Crystal  Space group  Case  Method  Remark  Result
θ-Al2O3  -  (H_i–V_O) defect complex, charge 0, spin 1/2, on the O site with 3 Al at a mean 1.79 Å, about Cs symmetry, nucleus: Al with 1 H at 1.72 Å and 5 O at 1.85 to 2.01 Å, 3.37 Å from the atom with the most spin  DD-PBE0 on HSE06 geometries  this charge is never the stable one  site spin magnetisation (Voronoi-cell integration) 0.056 electrons
interstitial oxygen near the interfaces of SiO2 with the two polar faces of Al0.25Ga0.75N  -  0.5 Å into the amorphous SiO2 from interface 2, the N face, (000-1), of Al0.25Ga0.75N against SiO2, bonded to 1 Ga + 1 Si at charge +2, bonded to 1 Ga + 1 Si at charge -2  DFT-HSE06  one site in one model; the defect moves or rebonds away from this site; this method missed its lab check  isotropic hyperfine coupling constant A_iso of the 17O nucleus with the most spin density, charge state +2 -39.8 MHz
cubic GaAs  F-43m  substitutional Ge on the Ga site at a perfect screw dislocation, Burgers vector 1/2⟨110⟩, line along ⟨110⟩, core structure: glide set, reconstructed with a double period, one defect per 16.0 Å of line  HSE06 on r2SCAN geometries  not checked against measurements  ground-state charge of the core-segregated defect with EF at the middle of the band gap 1 e; most stable charge state in the bulk with the Fermi level at mid-gap 1 e; Fermi level above the bulk VBM at which the defect at the core changes between charge states +1 and 0 0.71 eV; Fermi level above the bulk VBM at which the defect at the core changes between charge states 0 and -1 0.91 eV
the reaction CH3CH2OH* → CH3CH2O* + H* on Ru(0001) precovered with 2.5 acac per nm²  -  1.59 nm² cell, acac: acetylacetonate  harmonic transition-state theory on optB88-vdW//rev-vdW-DF2  the same calculation in rev-vdW-DF2 missed its lab check on clean surfaces' barriers; the barrier may be too high, as the path starts above the reactants' lowest state  log₁₀ of the forward rate constant kf (s⁻¹) at 200 °C 5.1; log₁₀ of the forward rate constant kf (s⁻¹) at 300 °C 6.6; log₁₀ of the forward rate constant kf (s⁻¹) at 400 °C 7.7
the aqueous half-reaction [TiOCl2(OH)(H2O)2]⁻ + H⁺ + e⁻ ⇌ [TiCl2(OH)2(H2O)2]⁻  -  -  PBE0-D3(BJ)/SMD//B3LYP-D4 with 12 explicit outer waters  the method's mean absolute error on like measurements is 0.19 V  standard reduction potential vs. SHE -0.11 V
SiI2 adsorbed on the Ru/Si-terminated (110) facet of RuSi with CsCl-type structure at an Si precoverage of 10.3 per nm²  -  cell cross-section 0.97 nm^2  rev-vdW-DF2  -  shortest bond from adsorbate Si to surface Si 2.34 angstrom; maximum I–Si bond distance in the adsorbate 2.50 angstrom
bilayer of GaSe-type Ga2SeTe (Te-Ga-Ga-Se from the bottom) on ZrSe2 in AbC AbbA stacking  -  sites labeled bottom to top, uppercase for anions and lowercase for cations, strained to the same lattice parameter  optB86b-vdW  not checked against measurements; rough, as the gap is nearly or fully closed; sensitive to the choice of valence shells  vdW gap d_vdW (atomic plane to atomic plane) 3.175 angstrom
CF2 adsorbed on AlN(0001) with 3/4 ML F (three F per four top Al atoms)  -  coverage 1.00 × 10¹⁴ cm⁻², molecular state  r2SCAN+rVV10  the slab has an unscreened polarization field; at best metastable, as a reacted form is lower in r2SCAN+rVV10; a bond of the surface opens  net QTAIM charge of the adsorbate 0.02 e; adsorbate-induced shift of the vacuum level 0.05 eV
amorphous In-Zn-O with In:Zn = 1:1  -  O atom (bonded to 1 In and 3 Zn; 3.19 Å from the defect) at an O vacancy (charge 0; the missing O was bonded to 1 In and 2 Zn; nearest metals Zn at 1.4 Å, Zn at 1.7 Å, In at 1.9 Å, Zn at 3.4 Å and Zn at 3.5 Å)  LAK on r2SCAN geometries  such values missed their lab check; a learned potential made the glass  ¹⁷O quadrupole coupling C_Q (eQV_zz/h) -2.66 MHz
uncovered (111) face of palladium  -  C atom (in C5MoO5; bonded to O and Mo, and to Pd of the surface; one of 3 alike) of reacted Mo(CO)6 (split into C5MoO5 (on Pd) and CO (on Pd)), surface coverage 0.95 nm⁻²  RPBE ΔSCF on r2SCAN+rVV10 geometries  its lab check passed, but had no case like this; other products may be lower  C 1s BE (vs. EF, one-point calibration to experiment) 285.24 eV
PH adsorbed on Co/Si-terminated CoSi2(110)  -  -  RPBE//rev-vdW-DF2  the same calculation in rev-vdW-DF2 missed its lab check  formation energy relative to PH3(g) and H2(g) -0.51 eV
bare zinc-blende ZnS(110)  -  Cl atom (bonded to Hf, and to Zn of the surface; one of 2 alike) of intact adsorbed HfCl4, surface coverage 0.82 nm⁻²  HSE06 ΔSCF on r2SCAN+rVV10 geometries  not checked against measurements  EB(Cl 2p3/2) − EB(Cl 2p3/2, Cl bonded to Hf in HfCl4 gas) -1.80 eV